Simulation summary

polar dissociation of an isolated Co(CO)2 molecule to Co(CO)⁻ and CO⁺ by electron impact by CCSD(T)//ωB97X-D3(BJ) (remark: not checked against measurements) → thermochemical threshold Eth(0 K) 14.97 eV
gas-phase ion-pair formation e⁻ + W(CO)(PH3) → W(PH3)⁻ (rearranged) + CO⁺ + e⁻ by B2GP-PLYP-D3(BJ)//ωB97X-D3(BJ) (remark: not checked against measurements) → thermochemical threshold Eth(0 K) 13.96 eV
reaction ZrCl(OH)3(g) + e⁻ → Zr(OH)3⁺(g) + Cl(g) + 2e⁻ by CCSD(T)//ωB97X-D3(BJ) (remark: not checked against measurements) → thermochemical threshold Eth(0 K) 11.52 eV
the gas-phase dissociative electron attachment e⁻ + Zn(CH2SiMe3)Cl → ZnCl⁻ + CH2SiMe3 by PBE0-D3(BJ)//ωB97X-D3(BJ) (remark: not checked against measurements) → thermochemical threshold Eth(0 K) 1.08 eV
OH⁻ formation from gaseous Te(OH)2 by electron-induced ion-pair dissociation, leaving Te(OH)⁺ by CCSD(T)//ωB97X-D3(BJ) (remark: not checked against measurements) → thermochemical threshold Eth(0 K) 9.70 eV
gas-phase dissociative ionization e⁻ + MoCl4(NEt2) → MoCl3(NEt2)⁺ + Cl + 2 e⁻ by r2SCAN-D4//ωB97X-D3(BJ) (remark: not checked against measurements) → thermochemical threshold Eth(0 K) 9.70 eV
formation of the MoHF2⁺/H⁻ ion pair in electron collisions with free MoH2F2 molecules by r2SCAN-D4//ωB97X-D3(BJ) (remark: not checked against measurements; a ground state's spin is unsure) → thermochemical threshold Eth(0 K) 10.87 eV
gas-phase dissociative electron attachment e⁻ + Re(NMe2) → Re + NMe2⁻ by B2GP-PLYP-D3(BJ)//ωB97X-D3(BJ) (remark: not checked against measurements) → thermochemical threshold Eth(0 K) 1.87 eV